DFT results

DFT (r2SCAN) gives an O atom (bonded to 1 In, 1 Ga and 1 Zn; 3.13 Å from the defect) at interstitial H (charge -1; as a hydroxyl; nearest metals Zn at 2.4 Å, Ga at 2.5 Å, In at 2.6 Å, In at 2.7 Å and Zn at 3.0 Å) in melt-quenched amorphous InGaZnO4 (quench rate 3 K/ps) (remark: not checked against measurements; a learned potential made the glass; it may ionize in a larger cell; metals trap two of the electrons, and in HSE06 such forms are almost never as stable as charge +1; includes a lasting rearrangement of the glass; without the cell's charged background, about 0.2 eV higher per unit of positive charge; with the core hole its sign may differ) an initial-state O 1s binding-energy shift (relative to its element's mean in the defect-free film) of -0.15 eV and an initial-state O 1s binding-energy shift (relative to the same atom without the defect) of 0.14 eV.